Simulation summary

With r2SCAN+rVV10, we obtain for rhombohedral SnSe (R3m, #160) an E_form of -0.4 eV per atom. Experiment gives SnSe (Pnma) a formation enthalpy of -21.5 kcal/mol (298 K).